{"formula": "B-for-Si substitution at a Si dangling bond with three N back-bonds near the interface of Si3N4 on polar GaN surfaces", "case": "5.1 Å deep in a-Si3N4 on N-face GaN (000-1), interface 2", "xc": "HSE06 hybrid DFT", "remark": "one site in one model; not checked against measurements", "passivation reaction energy (negative if exothermic) exchanging atoms with α-rhombohedral B and Si (Fermi level at mid-gap of GaN) [eV]": -1.52}